Simulation summary

vdW-DF2 predicts that ordered In0.5Al0.5As0.25Sb0.75 (space group Pmm2, orthorhombic) has a formation energy from the elements of -0.26 eV/atom.

N12 predicts that In3BN3P (space group P3m1) (-2% biaxial strain in the (11-20) plane) has a wavenumber of the lowest-lying optical phonon at the Brillouin zone centre (negative if imaginary) of 55.90 cm⁻¹.

PET-OMAD-S (machine-learned potential) gives Na2SnSTe2 (space group P3m1, trigonal) (on the lattice of Ag2SnSTe2) a wavenumber of the lowest-lying optical phonon at the Brillouin zone centre (negative if imaginary) of 85.96 cm⁻¹.

HSE gives ScHfSb (space group P4/nmm, tetragonal) a formation energy from the elements of -0.77 eV/atom.

vdW-DF-cx predicts that ZnAlBO4 (space group I-4, tetragonal) (+1.6% biaxial strain in the (001) plane) has a cell volume per atom of 10.3 Å³/atom.

HSE predicts that Fe6Al3VSi2 (space group Cmmm, orthorhombic) has a formation energy from the elements of 0.01 eV/atom.

rMGGAC predicts that Ni2AuIn3 (space group Cmmm, orthorhombic) has a N(E) within ~0.2 eV of E_F of 0.441 states/eV per atom.

DFT-LDA predicts that MgPt2Al (space group P4/mmm, tetragonal) has a cell volume per atom of 14.3 Å³/atom.

GGA-PBEsol predicts that ordered Ge0.5Si0.5S2 (space group I-4, tetragonal) has a Voigt–Reuss–Hill shear modulus of 16.70 GPa, a Young's modulus (Voigt–Reuss–Hill average) of 40.68 GPa, a C11 of 47.43 GPa, a C12 of -2.37 GPa and a C13 of 24.44 GPa.

r²SCAN predicts that CaTlO6Cl (space group P312, trigonal) (remark: doubtful) has a harmonic mean of the directional hole effective masses of 4.834 m_0.

r2SCAN+SOC gives ordered Ba0.5Ca0.5CdAg (space group P-3m1, trigonal) (on the lattice of BaCaAu2Ag2) a N(E) within ~0.2 eV of E_F of 0.586 states/eV per atom.

AM05 predicts that KAuBr2 (space group P6_3/mmc, hexagonal) has a formation energy from the elements of -0.94 eV/atom.

HSE gives Al2SeS (space group P2/m) a formation energy from the elements of -0.85 eV/atom.

MACE-MPA-0 (machine-learned potential) predicts that CaCuAl6 (space group P4/mmm, tetragonal) has a formation energy from the elements of -0.20 eV/atom.

HSE gives ordered Mg0.5Cd0.5Cl (space group C2/m, monoclinic) a cell volume per atom of 30.3 Å³/atom.

GGA-PBEsol predicts that NbRhCoZn (space group I-4m2, tetragonal) (at 20 GPa) has a N(E) within ~0.2 eV of E_F of 0.410 states/eV per atom and a Fermi velocity averaged over the Fermi surface of 4.942 10⁵ m/s.

HSE predicts that BaPtZnAl2 (space group I4mm, tetragonal) has a N(E) within ~0.2 eV of E_F of 0.562 states/eV per atom.

DFT-LDA predicts that Sc3CoIn2 (space group P4/mmm, tetragonal) (+1.2% biaxial strain in the (110) plane) has a N(E) within ~0.2 eV of E_F of 0.768 states/eV per atom and a largest single-site spin moment (m_max) of 0.000 Bohr magnetons.

mBEEF gives Ba2GaNbO6 (space group Fm-3m, cubic) a formation energy from the elements of -2.93 eV/atom.

GGA-PBEsol gives VZn2 (space group P6/mmm, hexagonal) (remark: not the ground state; doubtful) a formation energy from the elements of 0.07 eV/atom.

r²SCAN gives LiCu6Ge (space group P-6m2) (on the lattice of PdCu6Ge) an electrical resistivity at 300 K of 10.8 micro-ohm cm.

r²SCAN gives SrLu2Se4 (space group Fd-3m) a wavenumber of the lowest-lying optical phonon at the Brillouin zone centre (negative if imaginary) of 44.45 cm⁻¹, a mean high-frequency relative permittivity of 5.113, an isotropically averaged refractive index n(λ → ∞) of 2.261 and a birefringence (n_e − n_o) of 0.000.

HSE predicts that CuSiSbS (space group R3m) (on the lattice of CuSiAsS) has a calculated E_gap of 0.85 eV.

GGA-PBEsol predicts that ScTaB2 (space group Amm2, orthorhombic) has a formation energy from the elements of -0.66 eV/atom.

SevenNet-l3i5 (machine-learned potential) gives NbRu3B (space group Pm-3m, cubic) a bulk elastic modulus of 281 GPa.

HSEsol predicts that 1T-vanadium diselenide (space group P-3m1, trigonal) has a calculated E_gap of 0.00 eV.

r2SCAN+D4 predicts that Zn2Si (space group Fm-3m) has a cell volume per atom of 16.4 Å³/atom.

PET-OMAD-S (machine-learned potential) predicts that Pt2Zn5Au (space group I4/mmm) has a transverse sound velocity v_t of the polycrystalline aggregate of 1.774 km s⁻¹ and an elastic Debye temperature θ_D of 244.6 K.

sX-LDA predicts that Ag2InBS4 (space group I-4, tetragonal) (+2% biaxial strain in the (001) plane) has a calculated E_gap of 1.97 eV.

rVV10 predicts that I8BrCl3 (space group P1, triclinic) (-2.25% biaxial strain in the (100) plane, other dimensions held) (remark: without LO-TO splitting) has a maximum zone-center phonon frequency (no LO-TO splitting) of 289 cm⁻¹.

GGA-PBEsol gives La2Pd2O5 (space group P4_2/m, tetragonal) (+4.5% shear strain between [001] and [110]) a strain-induced change in total energy of 4.452 meV atom⁻¹ and a τ_shear of 2.299 GPa.

r²SCAN predicts that Al4N2AsSb (space group Pmm2, orthorhombic) has a N(E) within ~0.2 eV of E_F of 0.191 states/eV per atom.